Simulation summary

## yttrium fluoride in P$\bar{3}$c1, no. 165, (0001) surface, film 10.4 angstroms in thickness
AM05 results
electron affinity (EA): 1.30 eV